Simulation summary

Within SevenNet-0 (machine-learned potential), MgLaNi2Sb2 (P-3m1) is found to have a formation energy of -0.63 eV per atom. Within DFT-LDA, Ca1 Cl2 O4 Sb2 Sr1 (Amm2, No. 38) is found to have a formation energy of -2.43 eV per atom. Al7 As5 Sb2 (I-4m2, No. 119) was studied in DFT-LDA (remark: doubtful: it includes the strain energy of another functional's geometry), where its formation energy equals -0.37 eV per atom. Within PET-OMat-S (machine-learned potential), the magnesium gallium selenide MgGa2Se4 (I-42m, No. 121) is found to have a formation energy of -0.77 eV per atom.